DFT results

formula & symmetry & case & method & work function Φ [eV] \\
\hline
(110) CoRuSc$_2$ surface & P4/mmm, #123 & 11.1 Å film & HISS & 3.68 \\
Sc3SiN & P4/mbm & (100) surface, 9.1 Å film & PBEsol & 2.44 \\
Al$_4$Fe$_3$Mn$_2$ & - & (10-10)-oriented film, about 14 Å thick (on the ordered crystal's own axes), with In for the outermost Al & optB88-vdW & 4.26 \\
Mg6Pt2Ag & P-3m1 & (10-11) surface, 3.6 Å film & r²SCAN & 3.40 \\